Computed values

monoclinic hafnium oxide [P2$_1$/c], interstitial Au, total magnetic moment 1 μB for q = +2 and 0 μB for q = +1 by HISS + one-dimensional multiphonon theory with HSE06 coupling (remark: one charge is never the lowest (negative U); one vibration describes it poorly; the host also self-traps holes; such values missed their lab check badly, and real capture can be far faster) => direct multiphonon capture cross-section at 300 K (hole capture at charge +1) 1.9e-20 cm²
alpha-Al2O3 [R-3c], Pd on Al's site, net spin 0 μB at charge +1 and 1 μB at charge 0 by r2SCAN + one-dimensional multiphonon theory with HSE06 coupling (remark: such values missed their lab check badly, and real capture can be far faster) => direct multiphonon capture cross-section at 300 K (hole capture at charge 0) 5.2e-20 cm²
IGZO [P2/m], P on the O site, with an ordered cation distribution, O site with local environment 3 In + 1 Zn, mean neighbour distance 2.12 Å, net spin moment 0 μB when the charge is +7 and 1 μB when it is +6, in a metastable geometry when it is +6 by HISS + one-dimensional multiphonon theory with HSE06 coupling (remark: it has rearranged away from the named sites; one charge is never the lowest (negative U); an unsure charge correction; from an extrapolated curve; near or past the s-wave limit, so it only shows fast capture; such values missed their lab check badly, and real capture can be far faster) => direct multiphonon capture cross-section at 300 K (electron capture at charge +7) 9.3e-12 cm²
silicon, complex of a substitutional As atom and a substitutional Se atom, total magnetic moment 0 μB for q = +1 and 1 μB for q = 0 by DD-r2SCAN + one-dimensional multiphonon theory with HSE06 coupling (remark: from an extrapolated curve; other routes probably dominate; such values missed their lab check badly, and real capture can be far faster) => direct multiphonon capture cross-section at 300 K (electron capture at charge +1) 8.1e-16 cm²
4H-silicon carbide, interstitial Ag, total magnetic moment 0 μB for q = +1 and 1 μB for q = 0 by r2SCAN + one-dimensional multiphonon theory with HSE06 coupling (remark: one charge is never the lowest (negative U); one vibration describes it poorly; from an extrapolated curve; other routes probably dominate; such values missed their lab check badly, and real capture can be far faster) => direct multiphonon capture cross-section at 300 K (electron capture at charge +1) 8.7e-17 cm²
wurtzite GaN [P63mc], interstitial Rh, net spin 2 μB at charge +1 and 1 μB at charge 0 by HSE06 + one-dimensional multiphonon theory (remark: one vibration describes it poorly; other routes probably dominate; such values missed their lab check badly, and real capture can be far faster) => direct multiphonon capture cross-section at 300 K (electron capture at charge +1) 5.4e-16 cm², direct multiphonon capture cross-section at 150 K (electron capture at charge +1) 1.9e-18 cm², direct multiphonon capture cross-section at 450 K (electron capture at charge +1) 3.4e-15 cm², direct multiphonon capture coefficient at 300 K (electron capture at charge +1) 1.4e-08 cm³/s, activation energy of the capture cross-section near 300 K (electron capture at charge +1) 0.15 eV
beta-silicon nitride [P6$_3$/m], As on the Si site, total magnetic moment 1 μB for q = -2 and 0 μB for q = -3 by HISS + one-dimensional multiphonon theory with HSE06 coupling (remark: it has rearranged away from the named sites; one charge is never the lowest (negative U); other routes probably dominate; the repulsion is overstated; such values missed their lab check badly, and real capture can be far faster) => direct multiphonon capture cross-section at 300 K (electron capture at charge -2) 1.3e-21 cm²